Calculated properties

wurtzite InN [P63mc], Ir on In's site; r2SCAN meta-GGA; Ir–N nearest-neighbour bond length for charge +3 1.91 angstrom; Ir dopant offset from the lattice site at q = +3 0.03 angstrom; Ir–N nearest-neighbour bond length for charge +2 1.95 angstrom; Ir dopant offset from the lattice site at q = +2 0.04 angstrom